Computed values

Formula	Symmetry	Case	Functional	Remark	Pair binding energy (negative = bound) [eV]
Ta9MoNb2C6	Cm	close pair	HISS	doubtful: it includes the strain energy of another functional's geometry	0.085
Lu2V2SeO7	P1	middle pair	CHGNet 0.3.0+D3(BJ) (machine-learned potential)	-	-0.546
ScCu5Ga6Si	P1	widely separated impurity pair	r2SCAN	doubtful: the reference from which the result counts may be unsound	-0.038
Ba5CaSi12	R3m	mid pair	PET-OMat-S (machine-learned potential)	doubtful: the result may have an error that comes from the set-up or the analysis	-0.008
HfIn7Bi8	C2	small pair separation	HSE06	doubtful: it includes the strain energy of another functional's geometry	0.309
Sr4Ta2PN5	P1	middle pair	MS-B86bl	doubtful: it includes the strain energy of another functional's geometry	-0.540
MgCd7Se4Te4	Cm	small pair separation	PBEsol	doubtful: the cells may differ in a second way, such as a distortion that only some of them made, so their differences needn't come from the stated change	-0.245
Cs4Tl2Rh2BrCl11	Pm	mid pair	PBEsol	-	-0.005
Ca7Mg2SN5	P1	far pair	MS1	doubtful: it includes the strain energy of another functional's geometry	0.107
Ag9Cu9Al16In2	Cm	small pair separation	r²SCAN+rVV10	doubtful: it includes the strain energy of another functional's geometry	-0.191
La6Rh10Pt2Ga3As9	C2	close pair	r2SCAN	doubtful: the cells may differ in a second way, such as a distortion that only some of them made, so their differences needn't come from the stated change	-0.305
Cs3Y3Zn3BiSe8	Cmcm	widely separated impurity pair	PBEsol	doubtful: the cell, or its vacuum, may be too small for this result	-0.346
Y7PbN8	P4/mmm	widely separated impurity pair	MS0	doubtful: it includes the strain energy of another functional's geometry	-0.321
Ba4BO7	P1	widely separated impurity pair	PBEsol	doubtful: the cell, or its vacuum, may be too small for this result	-0.629
Ru4SeCl9Br2	Pmm2	far pair	MACE-MPA-0 (machine-learned potential)	doubtful: it includes the strain energy of another functional's geometry	-0.073
CoPt3Ni2Al5Cd	P1	widely separated impurity pair	PBEsol	not the ground state; doubtful: the cell, or its vacuum, may be too small for this result	0.082